Computed values

At the PBE0-D3(BJ)/SMD//B3LYP-D4 level, the aqueous cleavage of the Si-N bond of Si(NH2)2(OH)-NHSiH3 (a cluster model of silicon nitride) by HF2⁻ (1 further explicit water, etchant at 1 mol/L, associative path) (remark: this method missed its lab check; probably overstates the barrier, as another protonated group would leave first; with so few waters the barrier may be far off; ωB97M-V's Si-N barriers are far below those from measured etch rates) shows a Gibbs energy barrier at 25 °C (largest rise from the reactants or any minimum reached first) of 64.3 kJ/mol and a log10 of the Eyring rate per bond in s⁻¹ (25 °C, 1 mol/L of etchant) of 1.5.

At the DD-PBE0 on HSE06 geometries level, a defect pair of a vanadium-for-Si substitution and interstitial F in 4H-SiC (4H polytype, charge +1, spin 1/2, on the quasi-cubic site of Si, about C1 symmetry, nucleus: Si with 4 C at 1.82 to 1.97 Å and 1 V at 2.57 Å, 2.57 Å from the atom with the most spin) shows a net spin on the atom (in its Voronoi cell) of 0.015 electrons.

According to ωB97X-D3(BJ), the transition state of the gas-phase ligand exchange Mo(CH2CHCH2)Cp(CO)2 + SiH2Cl2 → MoHCp(CO)2 + SiHCl2CH2CHCH2 (singlet pathway) has a magnitude of the imaginary frequency of 286 cm-1, a Mo-Si distance (additional bond between the two reactants) of 2.88 Å, a Mo-Si Mayer bond order (additional bond between the two reactants) of 0.35, a C-Si distance (additional bond between the two reactants) of 2.68 Å, a C-Si Mayer bond order (additional bond between the two reactants) of 0.15 and a total Hirshfeld charge on the first reactant's atoms of 0.26 e.

At the PBEsol level, atomic carbon adsorbed on the (111) surface of Al (space group Fm-3m) (C* on the fcc site in the middle of the terrace (CN = 3 to terrace Al), one adsorbate per 8.5 Å step length, non-reconstructed (332) vicinal slab, 13.1 Å terraces, close-packed B-step with a triangular microfacet) (remark: not checked against measurements; on a coarse k-mesh; may be a saddle) shows an energy above its best site in the terrace's middle of 0.57 eV.

At the RPBE//rev-vdW-DF2 level, the reaction CH3CHCH2* → CH2CHCH2* + H* on Si-terminated IrSi(011) (axes b < a < c) precovered with 5.1 Cl per nm² (1.57 nm² cell) (remark: not checked against measurements) shows a reaction energy (each species adsorbed separately) of 0.05 eV.

According to LAK on r2SCAN geometries, an O atom (bonded to 3 Zn; 2.98 Å from the defect) at an O vacancy holding one H (charge -1; as H on metal; the missing O was bonded to 1 In, 1 Ga and 1 Zn; nearest metals Ga at 1.5 Å, Zn at 1.7 Å, In at 2.3 Å, Zn at 3.0 Å and Zn at 3.3 Å) in reduced-density amorphous InGaZnO4 (ρ = 5.24 g cm⁻³) (remark: such values missed their lab check; a learned potential made the glass; it may ionize in a larger cell; metals trap two of the electrons, and in HSE06 such forms are almost never as stable as charge +1; the sign means little, as η is near 1) has a quadrupole coupling C_Q of ¹⁷O of -2.86 MHz.

According to DD-RSH-CAM, Ru on Al's site in MgAl2O4 spinel (space group Fd-3m) (remark: less sure for a partly filled d or f shell; the host's gap may be too wide) has a transition level above valence band (-1/-2) of 8.85 eV and a transition level below conduction band (-1/-2) of 0.38 eV.

At the LDA on r2SCAN+rVV10 geometries level, a short-circuited Ru(0001)/HfO2(111)/Ru(0001) capacitor with a polar Pca2_1 film (10 cation layers, hexagonal close-packed Ru strained into lattice match with the film, sharp-interface monodomain model, P relative to Fm-3m fluorite) (remark: the same calculation in r2SCAN+rVV10 missed its lab check; includes any change in the interface's bonding) shows a change in the electron barrier on polarization switching (pointing away from the electrode minus toward it) of -0.24 eV.

At the r2SCAN with HSE06 band edges level, Rh_Ti in rhombohedral BaTiO3 (space group R3m) (remark: a further charge may be stable) shows a highest stable charge of 2 e and a lowest stable charge of -2 e.

According to HSE06 on r2SCAN geometries, an O atom (bonded to 3 In and 1 Ga; 3.54 Å from the defect) at interstitial H (charge +1; as a hydroxyl; nearest metals In at 2.4 Å, In at 2.6 Å, In at 2.6 Å, In at 2.8 Å and In at 2.9 Å) in amorphous ternary oxide containing indium and gallium in a mole ratio of 3 to 1 (remark: such values missed their lab check; a learned potential made the glass) has a quadrupole coupling C_Q of ¹⁷O of -1.12 MHz.

At the rev-vdW-DF2 level, the band of the Hf-Cl stretch of Cl bonded to Hf (the higher in wavenumber of 2 such; one mode per cell) at the reacting site after the step O-HfCl3* + MeOH → O-HfCl2(OMe)* + HCl (earlier: HfCl4 binds at O-H and loses Cl as HCl) on alpha-cristobalite SiO2 (101) surface carrying 4.9 × 10¹⁴ single silanols/cm² (A_cell = 1.6 nm²) (remark: the product may have lower forms) shows a mean length of the stretching bonds of 2.348 Å.

According to LC-ωPBE-D3(BJ)/SMD//B3LYP-D4 with no outer waters and a literature proton hydration energy, the dissociation of [Pb(C2H3O2)(H2O)3]⁺ into [Pb(C2H3O2)(OH)(H2O)], H2O and H⁺ in water (ligand, in any protonation state: acetate) (remark: the same calculation in ωB97M-V/SMD missed its lab check; the method's mean absolute error on like measurements is 4.1 log units) has a pKa at 25 °C of 8.6.

According to HISS, Sn on Ga's site near the interface of amorphous Al2O3 on β-Ga2O3(-201) (0.5 Å into β-Ga2O3 from interface 1) (remark: one site in one model; a metastable level in HSE06; the same calculation in HSE06 missed its lab check) has a transition level above valence band of β-Ga2O3 (0/-1) of 5.08 eV.

At the r²SCAN level, a Ga atom (bonded to 4 O; 3.58 Å from the defect) at an O vacancy holding one H (charge -1; as H on metal; the missing O was bonded to 2 In and 2 Ga; nearest metals Ga at 1.7 Å, Ga at 1.9 Å, In at 2.9 Å, In at 3.4 Å and In at 3.4 Å) in a-InGaZnO (In:Ga:Zn = 3:2:1) (remark: not checked against measurements; a learned potential made the glass; it may ionize in a larger cell; metals trap two of the electrons, and in HSE06 such forms are almost never as stable as charge +1; includes a lasting rearrangement of the glass; without the cell's charged background, about 0.2 eV higher per unit of positive charge; with the core hole its sign may differ) shows an initial-state Ga 1s binding-energy shift (relative to its element's mean in the defect-free film) of 0.42 eV and an initial-state Ga 1s binding-energy shift (relative to the same atom without the defect) of 0.20 eV.

According to r2SCAN+rVV10, polar Pca2₁ ZrO2 with cation-site fractions of 6.25% Ca and 12.5% Nb (zero stress, single Zr26Nb4Ca2O64 SQS, single domain, axis 1 ∥ long axis, axis 3 ∥ P (fluorite reference)) has a clamped-ion piezoelectric constant e33 of 0.63 C/m², an internal-strain part of the piezoelectric constant e33 of -2.09 C/m² and a clamped-ion elastic constant C33 of 423 GPa.

According to rev-vdW-DF2, the reaction AlH(CH3)2* → AlH(CH3)* + CH3* on Al/Cu-terminated η2-CuAl(001) (axes b < c < a) (remark: this method missed its lab check; no saddle was found on the path) has an energy of the proposed path's top above the adsorbed reactant of 0.20 eV and an energy of the proposed path's top relative to the gas-phase reactant of -1.56 eV.

At the HSE06-D3(BJ)//r2SCAN+rVV10 level, the etch step *Al + *OH + HF(g) + NH3(g) → *Al-F + H2O(g) + NH3(g) (HF turning OH into H2O, with NH3 as the proton's relay) on hydroxylated α-Al2O3(1-102) (4.1 nm⁻² terminal OH, 4.1 nm⁻² bridging OH) (1.22 nm² slab model) (remark: not checked against measurements) shows a co-adsorption energy of both molecules before reaction (negative if bound) of -2.52 eV, a reaction energy (from the separated reactants to the separated products) of -0.22 eV, a reaction energy (from the separated reactants to the separated products, at the best site found) of -0.52 eV and a reaction energy (from the separated reactants to the adsorbed products, before desorption) of -2.86 eV.

According to HSE06, F on O's site next to Y on Hf's site in HfO2 (space group Pca21) (charge +1, spin 1/2, on the O site with 3 Hf at a mean 2.10 Å, about C1 symmetry) (remark: the electron may be partly the host's own) has a net spin on all the F atoms of 0.00 electrons, a net spin on all the Hf atoms of -0.04 electrons, a net spin on all the O atoms of 1.04 electrons and a net spin on all the Y atoms of 0.00 electrons.

At the PBEsol level, the band of the rock of CH3 bonded to C (the lower in wavenumber of 2 such; 2 modes per cell) at the reacting site after the step Si-H* + Hf(MeCp)2Me(OMe) → Si-Hf(MeCp)2(OMe)* + CH4 on H/Si(100)-(2×1) at 1 ML coverage (one H on each dimerized Si) (A_cell = 1.2 nm²) (remark: not checked against measurements; the product may have lower forms; rough, from few k-points) shows an infrared intensity (per cell, summed over both in-plane directions) of 0.4 km/mol.

At the r²SCAN level, an O atom (neighbours Ga at 1.80 Å (which has 4 O), Ga at 1.92 Å (5 O), In at 2.10 Å (5 O); 2.4 Å from the defect) at an O vacancy holding one H (charge -1; as H on metal; the missing O was bonded to 1 In and 2 Ga; nearest metals Ga at 1.6 Å, In at 1.7 Å, Ga at 2.2 Å, Ga at 3.3 Å and In at 3.4 Å) in amorphous ternary oxide containing indium and gallium in a mole ratio of 1 to 5 (remark: not checked against measurements; a learned potential made the glass; metals trap two of the electrons, and in HSE06 such forms are almost never as stable as charge +1; includes a lasting rearrangement of the glass; without the cell's charged background, about 0.2 eV higher per unit of positive charge; with the core hole its sign may differ) shows an initial-state O 1s binding-energy shift (relative to its element's mean in the defect-free film) of -0.50 eV and an initial-state O 1s binding-energy shift (relative to the same atom without the defect) of -1.06 eV.

At the PBEsol level, an uncharged 180° domain wall in an SnS-type monolayer of Sn2SSe (Sn and S above, Sn and Se below) (starting from a between-rows wall, a two-wall supercell 10 cells long) (remark: not checked against measurements; the wall may be at a saddle, and functionals differ widely) shows a wall energy (negative if stripes are preferred) of 10.38 meV/Å, a wall width (from the steepest gradient between rows) of 9.6 Å and a peak polar displacement between the walls as a share of the uniform layer's of 0.94.

At the PBEsol on rescaled r2SCAN geometries level, a freestanding (11-20) thin film (t = 2.94 nm) of tantalum nitride (TaN) (space group P-6m2) (thickness of 20 atomic planes) shows a largest atomic magnetic moment of 0.25 μB, a lowest atomic magnetic moment (negative if opposed to the largest) of 0.00 μB and a net sum of the atomic magnetic moments (per 40-atom cell) of 0.64 μB.

At the r2SCAN+rVV10//rev-vdW-DF2 level, (CH3)2NNH2 on the methylcyclopentadienyl-modified Rh(111) slab (initial MeCp surface density 1.9 per nm²) (lateral cell area: 1.57 nm²) (remark: the same calculation in rev-vdW-DF2 missed its lab check on clean surfaces; the slab's lower magnetic state isn't used; the clean surface's cell may differ in width) shows a change in adsorption energy from the clean surface (positive if weaker) of 0.53 eV.

At the optB88-vdW on rev-vdW-DF2 geometries level, an ordered monolayer of the phosphonic acid C18H39O3P (R-PO(OH)2 → RPO3H* + ½ H2, R = octadecyl) on clean Pd(111) single-crystal surface (packing density 3.81 molecules/nm², 1 per supercell) (remark: this kind of calculation missed its lab check; r2SCAN+rVV10's magnetism here may be an artefact; such changes were mostly too negative; noisy by about 0.05 eV) shows a change in work function on coating of -1.17 eV.

According to r²SCAN, an O atom (bonded to 3 Ga; 3.08 Å from the defect) at interstitial H (charge +1; as a hydroxyl; nearest metals Ga at 2.4 Å, Ga at 2.4 Å, Ga at 2.6 Å, Zn at 2.7 Å and Zn at 3.1 Å) in amorphous ternary oxide containing gallium and zinc in a mole ratio of 5 to 1 (remark: not checked against measurements; a learned potential made the glass; without the cell's charged background, about 0.2 eV higher per unit of positive charge; with the core hole its sign may differ) has an initial-state O 1s binding-energy shift (relative to its element's mean in the defect-free film) of 0.28 eV and an initial-state O 1s binding-energy shift (relative to the same atom without the defect) of 0.00 eV.

At the r2SCAN+rVV10 on rescaled r2SCAN geometries level, F_i in titanium tantalum nitride (TiTaN2) (space group I41/amd) (ground-state site, F source gas: F2) (remark: not checked against measurements; the real crystal is probably full of vacancies, unlike this ideal one) shows a solution energy (without zero-point energy) of 1.14 eV and a solution energy (with zero-point energy from r2SCAN) of 1.18 eV.

According to r2SCAN+rVV10//rev-vdW-DF2, the reaction Ru(cymene)(tmm)* → Ru(CH2C(CH)CH2)(cymene)* + H* on Ru(0001) precovered with 10.1 H per nm² (1.59 nm² cell, cymene: p-cymene, tmm: trimethylenemethane) (remark: the same calculation in rev-vdW-DF2 missed its lab check on clean surfaces' barriers; the search may have missed a lower arrangement of the layer) has an activation barrier from the adsorbed reactant of 0.42 eV.

According to optB88-vdW//rev-vdW-DF2, SiH3Cl* dissociation to SiH2Cl* + H* on the Ru/Si termination of CsCl-type RuSi(110), Cl-precovered at 7.2 nm⁻² (lateral cell area: 0.97 nm²) (remark: the same calculation in rev-vdW-DF2 missed its lab check on clean surfaces' barriers; the surface itself rearranges; the layer rearranges into a higher form than its reference, and a lower one may exist) has a reverse activation barrier from the separately adsorbed products of 0.37 eV, an energy of the transition state relative to the gas-phase reactant of -0.48 eV and an energy of the transition state less that on the clean surface, both relative to the gas of 0.69 eV.

At the r2SCAN+rVV10 level, Sn-doped polar orthorhombic HfO2 (Pca2₁) with Sn on 6.25% of cation sites (ε = +2% (biaxial), (111) film, Hf30Sn2O64 SQS supercell, uniform P reversal, spacer and polar layers trading places) (remark: this method missed its lab check; real films switch at far lower fields) shows an intrinsic coercive field from the path's steepest slope (forward) of 10.9 MV/cm and an intrinsic coercive field from the path's steepest slope (backward) of 10.9 MV/cm.

According to rev-vdW-DF2 on r2SCAN+rVV10 geometries, the reaction Si-H + HBr → Si-Br + H2 of one molecule with one Si-H bond in Si52N56H16 supercell representing Si-rich amorphous SiN:H with 13 at% H (1.48 Å bond taken as typical, attacked Si (1 H, 2 N, 1 Si), leaving H (1 Si)) (remark: the same calculation in r2SCAN+rVV10 missed its lab check on reaction energies; the glass is a bond-switching model) has a reaction energy (from the free gas and the empty glass, with the by-product removed to the gas, negative if favourable) of -0.10 eV.

At the HSE06 level, N_O + F near the interface of amorphous HfO2 on amorphous In2O3 (2.3 Å into the a-In2O3 from interface 1) (remark: one site in one model; a metastable level; the glass itself may hold the carrier; includes a wider rearrangement of the stack; its depth differs with its charge; this method missed its lab check) shows a transition level above valence band of amorphous In2O3 (+5/+4) of 0.55 eV.

According to rev-vdW-DF2, Si/Ti-terminated TiSi(210) with one Ti atom 3.1 Å below the surface replaced by C (in the b < c < a setting, C leaves the lattice site during relaxation) has a height of C above the clean surface's top atoms of -1.90 Å, a displacement of C from the lattice site of 1.73 Å, a distance from C to the nearest Si of 1.92 Å, a distance from C to the nearest Ti of 2.04 Å, a Bader charge of C of -1.91 e and a largest displacement of a host atom of 0.29 Å.